DFT results

Compound; Space group; Case; Method; Remark; Result
amorphous InGaO_x (In/Ga = 1/2); -; "O atom (bonded to 2 In and 1 Ga; 3.13 Å from the defect) at interstitial H (charge +1; as a hydroxyl; nearest metals Ga at 2.3 Å, In at 2.5 Å, In at 2.5 Å, Ga at 2.7 Å and Ga at 2.9 Å)"; r2SCAN; "not checked against measurements; a learned potential made the glass; without the cell's charged background, about 0.2 eV higher per unit of positive charge; with the core hole its sign may differ"; "initial-state ΔBE(O 1s) vs. the O mean in the defect-free film -0.44 eV; initial-state O 1s core-level shift (CLS) from the same atom's binding energy in the pristine structure 0.23 eV"
beta-silicon nitride; P6_3/m; vacant nitrogen site paired with oxygen replacing nitrogen, in its lowest form at each charge; HSE06; "the supercell may bias an open shell's anisotropy; its two charges lie on unlike sites or axes; not checked against measurements"; "(0/-1) charge transition level above the VBM at -1.5% hydrostatic volume change 4.171 eV; (0/-1) charge transition level above the VBM at +1.5% hydrostatic volume change 4.131 eV; ε(0/-1) − E_VBM at -2% biaxial (001) strain 3.744 eV; ε(0/-1) − E_VBM at +2% biaxial (001) strain 4.618 eV; thermodynamic transition level (0/-1) relative to the valence band maximum, uniaxial stress along [100] giving -1% strain, energetically preferred orientation 4.182 eV; thermodynamic transition level (0/-1) relative to the valence band maximum, uniaxial stress along [100] giving +1% strain, energetically preferred orientation 4.318 eV"
Hf(OiPr)4 adsorbed on Ru(0001), with a full layer of H in fcc hollows; -; coverage 0.63 per nm², intact; rev-vdW-DF2; "not checked against measurements; counts from the monomer, though the vapour can be largely dimers"; ΔE_ads (negative means binding) -1.03 eV
polar o-phase (Pca21) Hf0.5Zr0.5O2(001) with IrAl(110) top and bottom contacts shorted together; -; 8 cation planes thick, ordered alloy, CsCl-type IrAl strained to fit the film, abrupt single-domain model, polarization counted from cubic fluorite, polarized from bottom to top, with one O vacancy in the outermost layer at the bottom interface, one per 79 Å², neutral cell, planes counted from the interface that the polarization points away from; r2SCAN+rVV10; not checked against measurements; "mean QTAIM charge of the cations in cation plane 1 2.50 e; mean QTAIM charge of the cations in cation plane 2 2.67 e; mean QTAIM charge of the cations in cation plane 3 2.67 e; mean QTAIM charge of the cations in cation plane 4 2.67 e; mean QTAIM charge of the cations in cation plane 5 2.67 e; mean QTAIM charge of the cations in cation plane 6 2.67 e"
gas-phase dissociative ionization e⁻ + SiCl3(NHtBu) → SiCl2(NHtBu)⁺ + Cl + 2 e⁻; -; -; r2SCAN-D4//ωB97X-D3(BJ); not checked against measurements; thermochemical onset at 0 K 11.35 eV
dimer-reconstructed Si(100)-(2×1) surface with each dimer atom capped by one F; -; "etch step (*Ge)SiF3 + F2(g) → *GeF + SiF4(g) (F2 breaking the last Si-Ge back bond; once the site has reacted with 2 F2; Ge in place of two of the site's Si neighbours), 1.18 nm² cell"; RPBE//r2SCAN+rVV10; not checked against measurements; reaction energy from the separated reactants to the separated products -7.04 eV
clean W(110) surface; -; "reaction Mo(PhEt)2 → C16H19Mo* + H* (by C-H scission; Mo(PhEt)2 = bis(ethylbenzene)molybdenum) at a full inhibitor layer of (dimethylamino)trimethylsilane (bound by SiMe3(NMe2) → SiC5H14N* + ½ H2; 2.0 per nm²), 1.48 nm² cell"; rev-vdW-DF2//r2SCAN+rVV10; "not checked against measurements; a structure isn't fully relaxed; other bonds change too; the inhibitors move aside, over an unknown barrier"; energy of the adsorbed products relative to the separated reactants 0.57 eV
bare C54-TiSi2(001); -; etch step SF6(g) → 3 F (each on 1 Ti) + SF3 (on 1 Si) (SF6 breaking its S-F bond), 1.57 nm² cell; r2SCAN+rVV10; "not checked against measurements; the surface is metastable, as it has a lower form"; reaction energy with the separated reactants as the zero of energy -6.71 eV
4H-silicon carbide; -; vacant carbon site, 4H polytype, charge +1, spin 1/2, on the quasi-cubic site of C, about Cs symmetry, nucleus: C with 4 Si at 1.86 to 1.89 Å, 4.87 Å from the atom with the most spin, mean of 4 alike; DD-PBE0 on HSE06 geometries; -; "¹³C isotropic hyperfine parameter a_iso 17.8 MHz; dipolar ¹³C hyperfine coupling constant T (A∥ = a_iso + 2T) 2.63 MHz; Voronoi spin population of the atom 0.028 electrons"
one hafnium atom on an unsupported 1H-MoS2 monolayer with two neighbouring columns of sulfur removed; -; -; RPBE on r2SCAN+rVV10 geometries; the same calculation in r2SCAN+rVV10 missed its lab check; "transition-state energy for penetration relative to the free atom -3.34 eV; energy relative to an adatom on the pristine sheet at the transition state for passing through -1.40 eV"
SrTiO3/LaAlO3 superlattice (perovskite structure, (110) orientation); -; 3 and 1 cation planes in turn, stress-free; LDA; not checked against measurements; energy of formation from the perovskites, 0.75 SrTiO3 + 0.25 LaAlO3 28.5 meV per formula unit
amorphous SiO2 with 4.1×10¹⁴ OH/cm²; -; "reaction O-H* + HfCp2Me2 → O-Hf(C5H5)2Me* + CH4 (HfCp2Me2 = bis(cyclopentadienyl)dimethylhafnium) at a full inhibitor layer of trimethoxy(propyl)silane (bound by Si(nPr)(OMe)3 + H* → SiC5H13O2* + CH4O; 2.8 per nm²), less one molecule per cell,, 1.45 nm² cell"; r2SCAN+rVV10; "one patch of a glass that a learned potential made; the slab has a lower form"; "reacting H–C bond distance at the saddle point 1.49 Å; reacting Hf–O bond distance at the saddle point 2.47 Å; reacting O–H bond distance at the saddle point 1.10 Å; reacting Hf–C bond distance at the saddle point 2.49 Å"
ordered Hf0.5Zr0.5O2; Pc; indium interstitial, an ordered alloy, in the lowest form on its migration path; r2SCAN; "depends on the cell's size; a rival form or path lies close; not checked against measurements"; "lowest principal value of the elastic dipole tensor for q = +3, EF = E_VBM (positive = expansive) 25.3 eV; intermediate principal component of the defect elastic dipole in charge state +3, Fermi energy at the valence-band maximum, positive for a defect that expands the host 30.4 eV; maximum eigenvalue of the elastic dipole tensor Pij for q = +3 and EF = E_VBM (positive = expansive) 47.8 eV"
hydrogenated amorphous silicon carbonitride (SiCN:H) with 21% H (modelled as Si46N32C26H28); -; one NH3 molecule, at one cell's bottleneck, in a ring of 9 Si, 3 C and 6 N atoms, centred 1.9 Å from the nearest atom of the undisturbed glass, closest contact H to H 1.66 Å; r2SCAN+rVV10; "the glass is a bond-switching model; for the intact gas, which may also react with the glass"; "jump distance 2.5 Å; largest net atomic displacement in the glass network on barrier crossing 0.7 Å; single-jump Ea from the less stable side (coarser settings) 0.76 eV; single-jump Ea from the more stable side (coarser settings) 0.79 eV"
single Bi atom on freestanding pristine monolayer GaSe; -; -; HSE06+rVV10 on r2SCAN+rVV10 geometries; the same calculation in r2SCAN+rVV10 missed its lab check; "binding energy at the global-minimum site with respect to the free atom, positive if bound 0.28 eV; transition-state energy for penetration relative to the free atom 1.94 eV"
amorphous Al2O3 with 7.2×10¹⁴ OH/cm²; -; "reaction [C2H3O2]* + Mo(C6H6)2 → [C2H3O2]Mo(C6H6)* + C6H6 at a full inhibitor layer of acetic acid (bound by AcOH + OH* → C2H3O2* + H2O; 5.4 per nm²), 1.11 nm² cell, gas at 10 Pa"; transition-state theory on HSE06-D3(BJ)//r2SCAN+rVV10; "not checked against measurements; a structure isn't fully relaxed; from a constrained structure, not a true saddle; one patch of a glass that a learned potential made; the reference layer relaxed to a lower form; the slab has a lower form; with estimated vibrations"; "log10 of the net rate per site in s⁻¹ at 150 °C, ignoring competing reactions -15.1; log10 of the net rate per site in s⁻¹ at 250 °C, ignoring competing reactions -11.6; log10 of the net rate per site in s⁻¹ at 350 °C, ignoring competing reactions -9.2"